Calculated properties

[HISS] lapieite (NiCuSbS3), (010) slab, 11.1 Å thick layer: calculated band gap = 1.5 eV
[r²SCAN] Cu4Mg2Ca(100) surface (space group I4/mmm), 9.9 Å thick layer: calculated band gap = 0.0 eV